alpha-Al2O3 (R-3c), Zr on Al's site next to Zr on Al's site, charge -1, spin 1/2, about Ci symmetry, nucleus: O with 2 Al at 1.74 to 1.83 Å and 2 Zr at 2.09 to 2.12 Å, 2.09 Å from the atom with the most spin, mean of 2 alike by DFT-HSE06 -> isotropic hyperfine parameter a for ¹⁷O 2.11 MHz, A_dip(¹⁷O) (A∥ = A_iso + 2A_dip) -3.68 MHz, CQ(¹⁷O) -2.26 MHz, ηQ 0.40, integrated spin magnetization in the atom's Voronoi volume 0.048 electrons, local p-channel spin population (PAW-sphere projection) 0.012 electrons
monoclinic zirconium dioxide (P2₁/c), nitrogen–titanium complex (N_O–Ti_Zr), charge 0, spin 1/2, on the O site with 3 Zr at a mean 2.09 Å, about C1 symmetry, nucleus: O with 3 Zr at 2.14 to 2.23 Å and 1 Ti at 2.35 Å, 2.91 Å from the atom with the most spin by DD-PBE0 on HSE06 geometries (remark: this charge is never the stable one) -> isotropic hyperfine parameter a for ¹⁷O -7.99 MHz, A_dip(¹⁷O) (A∥ = A_iso + 2A_dip) -3.04 MHz, CQ(¹⁷O) -1.30 MHz, integrated spin magnetization in the atom's Voronoi volume 0.018 electrons
baddeleyite-type hafnia, indium–niobium complex (In_Hf–Nb_Hf), charge +1, spin 1/2, about C1 symmetry, nucleus: O with 2 Hf at 2.03 to 2.09 Å and 1 In at 2.09 Å, 2.81 Å from the atom with the most spin by DD-PBE0 on HSE06 geometries -> isotropic hyperfine parameter a for ¹⁷O -3.31 MHz, A_dip(¹⁷O) (A∥ = A_iso + 2A_dip) -4.23 MHz, CQ(¹⁷O) -1.97 MHz, integrated spin magnetization in the atom's Voronoi volume 0.022 electrons
α-quartz silicon dioxide (P3₂21), fluorine–hafnium complex (F_O–Hf_Si), charge 0, spin 1/2, about C1 symmetry, nucleus: O with 1 Si at 1.60 Å and 1 Hf at 1.92 Å, 3.55 Å from the atom with the most spin by r²SCAN on HSE06 geometries (remark: this charge is never the stable one; in a test radical the isotropic part was over 25% off the all-electron value) -> isotropic hyperfine parameter a for ¹⁷O -11.8 MHz, A_dip(¹⁷O) (A∥ = A_iso + 2A_dip) -1.70 MHz
monoclinic gallium(III) oxide, beryllium–chlorine complex (Be_Ga–Cl_O), charge +1, spin 1/2, on the Ga site with 4 O at a mean 1.84 Å and the O site with 3 Ga at a mean 1.91 Å, about C1 symmetry, nucleus: O with 1 Be at 1.68 Å and 2 Ga at 1.94 to 2.10 Å, with the most spin by DD-PBE0 on HSE06 geometries -> isotropic hyperfine parameter a for ¹⁷O -73.1 MHz, A_dip(¹⁷O) (A∥ = A_iso + 2A_dip) -103 MHz, CQ(¹⁷O) -8.24 MHz, integrated spin magnetization in the atom's Voronoi volume 0.649 electrons
hexagonal lanthana (P3̄m1), chromium at the lanthanum position (Cr_La), charge -1, spin 2, about C1 symmetry, nucleus: O with 1 Cr at 2.00 Å and 3 La at 2.34 to 2.49 Å, 2.0 Å from the atom with the most spin, mean of 2 alike by DD-PBE0 on HSE06 geometries -> isotropic hyperfine parameter a for ¹⁷O 1.22 MHz, A_dip(¹⁷O) (A∥ = A_iso + 2A_dip) 1.19 MHz, CQ(¹⁷O) -1.46 MHz, integrated spin magnetization in the atom's Voronoi volume 0.048 electrons
sinoite (disilicon dinitride oxide), boron–oxygen complex (B_Si–O_N), charge +1, spin 1/2, about C1 symmetry, nucleus: O with 1 B at 1.35 Å and 1 Si at 1.66 Å, 2.47 Å from the atom with the most spin by r²SCAN on HSE06 geometries (remark: in a test radical the isotropic part was over 25% off the all-electron value) -> isotropic hyperfine parameter a for ¹⁷O -9.03 MHz, A_dip(¹⁷O) (A∥ = A_iso + 2A_dip) -6.69 MHz
wurtzite ZnO, Tc on Zn's site, charge +2, spin 1/2, about Cs symmetry, nucleus: O with 1 Tc at 1.84 Å and 3 Zn at 2.08 to 2.19 Å, 1.84 Å from the atom with the most spin by PBEsol on HSE06 geometries (remark: the ground state is unsure) -> isotropic hyperfine parameter a for ¹⁷O -1.31 MHz, A_dip(¹⁷O) (A∥ = A_iso + 2A_dip) -15.8 MHz, CQ(¹⁷O) 2.87 MHz, integrated spin magnetization in the atom's Voronoi volume 0.096 electrons